MACE-MPA-0 (machine-learned potential) predicts that Pb3O4 [P42/mbc] has a formation energy per atom of -1.20 eV atom⁻¹. Experimentally, Pb3O4 (P42/mbc) has a formation enthalpy of -171.7 kcal/mol (red lead, 298 K).
r²SCAN predicts that Ba2 Pd1 Sn6 [P-3m1, trigonal] has a formation energy per atom of -0.56 eV atom⁻¹.
MACE-MPA-0 (machine-learned potential) predicts that Cu4 Fe1 S4 [I-42m, tetragonal] has a formation energy per atom of -0.28 eV atom⁻¹.
GGA-PBEsol predicts that Zr4Ag [I4/mmm] has a formation energy per atom of -0.07 eV atom⁻¹.
LDA predicts that InPbClI2 [Cmcm] (remark: doubtful: it includes the strain energy of another functional's geometry) has a formation energy per atom of -0.94 eV atom⁻¹.
GGA-PBEsol gives Bi1 Ni2 O8 Sb1 [Imm2, orthorhombic] a formation energy per atom of -0.95 eV atom⁻¹.
GGA-PBEsol predicts that C2 P1 Si1 Zr4 [P-6m2, hexagonal] has a formation energy per atom of -1.02 eV atom⁻¹.
PET-OMat-S (machine-learned potential) predicts that Al1 Sc2 Y1 [P4mm, tetragonal] has a formation energy per atom of -0.20 eV atom⁻¹.
r²SCAN predicts that Bi1 Sc3 Te2 [I4/mmm, tetragonal] has a formation energy per atom of -1.15 eV atom⁻¹.
rev-vdW-DF2 predicts that Al1 Au2 Ca1 Ga1 [P4/nmm, tetragonal] (remark: doubtful: it includes the strain energy of another functional's geometry) has a formation energy per atom of -0.64 eV atom⁻¹.
GGA-PBEsol gives Ba1 Sb2 Zn2 [Pnma, orthorhombic] a formation energy per atom of -0.53 eV atom⁻¹.
r2SCAN-L gives S4 Ta1 Te2 W2 [Cm, monoclinic] (remark: doubtful: it includes the strain energy of another functional's geometry) a formation energy per atom of -0.69 eV atom⁻¹.